Formula  Method  Result
As for Ge in plane 3 (site 3, with 1 Ge and 3 Si as neighbours) at a contact of amorphous Ti0.50(Si,Ge)0.50 on Si0.5Ge0.5, sample 11  r2SCAN (VASP, relaxed)  bulk-to-site segregation energy -0.46 eV; change in electron Schottky barrier height -0.942 eV; ΔV (doped − undoped) 0.993 Å³
Ga substituting for Si in atomic plane 1 of the interface between amorphous Ti0.33(Si,Ge)0.67 and Si0.5Ge0.5 (site 1, coordinated by 1 Ge and 3 Si, sample 3)  r2SCAN (VASP, relaxed, force limit: 0.01)  bulk-to-site segregation energy -0.26 eV; change in electron Schottky barrier height 0.357 eV; ΔV (doped − undoped) 0.930 Å³
P substituting for Si in atomic plane 3 of the interface between amorphous Ti0.33(Si,Ge)0.67 and Si0.5Ge0.5 (site 1, coordinated by 1 Ge and 3 Si, sample 3)  HSE06 (our DFT code, unrelaxed)  bulk-to-site segregation energy -0.595 eV; change in electron Schottky barrier height -0.934 eV
Se substituting for Si in atomic plane 3 of the interface between amorphous Ti0.33(Si,Ge)0.67 and Si0.5Ge0.5 (site 2, coordinated by 1 Ge and 3 Si, sample 4)  HSE06 (VASP, unrelaxed)  bulk-to-site segregation energy -0.246 eV; change in electron Schottky barrier height -0.292 eV
P for Si in plane 2 (site 2, with 2 Ti and 3 Si as neighbours) at a contact of amorphous Ti0.50Si0.50 on Si, sample 14  PET-MAD (a learned potential, unrelaxed)  bulk-to-site segregation energy -0.0829 eV
Se for Si in the film (site 1, with 2 Ti and 4 Si as neighbours) at a contact of amorphous Ti0.50Si0.50 on Si, wide sample 2  HSE06 + SOC  bulk-to-site segregation energy -1.82 eV; change in electron Schottky barrier height 0.0309 eV
Si-site Al impurity in the amorphous overlayer of Ti0.50(Si,Ge)0.50/Si0.5Ge0.5 contact sample #17 (site #3, neighbors Ti ×3, Ge ×1, Si ×2)  r2SCAN (VASP, unrelaxed)  bulk-to-site segregation energy -0.654 eV; change in electron Schottky barrier height 0.089 eV
indium impurity occupying silicon site 2 in plane 2, surrounded by 4 Si, at an amorphous Ti0.50Si0.50 contact on silicon (sample 25)  r2SCAN (VASP, relaxed, spin orbit: False)  bulk-to-site segregation energy -1.10 eV; change in electron Schottky barrier height 0.282 eV; ΔV (doped − undoped) 7.37 Å³
S for Ge in the film (site 1, with 4 Ti, 2 Ge and 1 Si as neighbours) at a contact of amorphous Ti0.50(Si,Ge)0.50 on Si0.5Ge0.5, sample 22  r2SCAN (VASP, relaxed)  bulk-to-site segregation energy -3.04 eV; change in electron Schottky barrier height 0.0727 eV; ΔV (doped − undoped) -2.02 Å³
Sb_Ge at the a-Ti0.50(Si,Ge)0.50/Si0.5Ge0.5 contact (plane 3, site 5, 1 Ge + 3 Si neighbours, wide sample 6)  PET-MAD (a learned potential, unrelaxed)  bulk-to-site segregation energy -0.185 eV
Ga for Si in plane 1 (site 4, with 4 Ti and 4 Si as neighbours) at a contact of amorphous Ti0.50Si0.50 on Si, sample 3  HSE06 + SOC  bulk-to-site segregation energy -1.41 eV; change in electron Schottky barrier height 0.0347 eV
Sn_Si at the a-Ti0.50Si0.50/Si contact (plane 4, site 8, 4 Si neighbours, wide sample 9)  r2SCAN (VASP, relaxed)  bulk-to-site segregation energy -0.0937 eV; change in electron Schottky barrier height -0.0102 eV; ΔV (doped − undoped) 7.50 Å³
S for Si in plane 1 (site 2, with 2 Ti and 3 Si as neighbours) at a contact of amorphous Ti0.50Si0.50 on Si, sample 13  HSE06 + SOC  bulk-to-site segregation energy -1.61 eV; change in electron Schottky barrier height -0.186 eV
arsenic impurity occupying silicon site 1 in plane 2, surrounded by 4 Si, at an amorphous Ti0.50Si0.50 contact on silicon (sample 14)  HSE06 + SOC  bulk-to-site segregation energy -0.723 eV; change in electron Schottky barrier height -0.103 eV
boron impurity occupying silicon site 1 in plane 4, surrounded by 4 Si, at an amorphous Ti0.50Si0.50 contact on silicon (sample 26)  r2SCAN (VASP, relaxed, k points: 4)  bulk-to-site segregation energy -0.758 eV; change in electron Schottky barrier height 0.543 eV; ΔV (doped − undoped) -11.7 Å³
In for Si in plane 3 (site 1, with 3 Ge and 1 Si as neighbours) at a contact of amorphous Ti0.50(Si,Ge)0.50 on Si0.5Ge0.5, sample 4  PET-MAD (a learned potential, unrelaxed)  bulk-to-site segregation energy -0.216 eV
C impurity occupying Si site 1 in the amorphous Ti0.50Si0.50 contact film on Si (sample 4, neighbouring atoms: 1 Ti and 3 Si)  PET-MAD (a learned potential, unrelaxed)  bulk-to-site segregation energy -0.35 eV
Si-site C impurity in the amorphous overlayer of Ti0.33(Si,Ge)0.67/Si0.5Ge0.5 contact sample #2 (site #2, neighbors Ti ×2, Ge ×1, Si ×2)  HSE06 + SOC  bulk-to-site segregation energy -0.586 eV; change in electron Schottky barrier height -0.104 eV
B_Ge at the a-Ti0.50(Si,Ge)0.50/Si0.5Ge0.5 contact (plane 4, site 6, 2 Ge + 2 Si neighbours, wide sample 6)  r2SCAN (VASP, relaxed)  bulk-to-site segregation energy -0.0861 eV; change in electron Schottky barrier height 0.377 eV; ΔV (doped − undoped) -16.8 Å³
indium impurity occupying silicon site 1 in plane 5, surrounded by 4 Si, at an amorphous Mo0.33Si0.67 contact on silicon (sample 4)  r2SCAN (VASP, relaxed, k points: 4, spin orbit: False)  bulk-to-site segregation energy -0.212 eV; change in electron Schottky barrier height 0.0565 eV; ΔV (doped − undoped) 8.40 Å³
Se_Ge at the a-Ti0.50Ge0.50/Ge contact (sample 1, plane 1, site 3, neighbours: 2 Ti, 3 Ge)  PET-MAD (a learned potential, unrelaxed)  bulk-to-site segregation energy -1.56 eV